Q: What does r²SCAN give for D022 vanadium trialuminide?
A: The atomic volume is 14.4 Å³ per atom.